orthorhombic Al5Ti3 (Pmmm) was studied in r²SCAN, where its formation energy from the elements equals -0.46 eV/atom.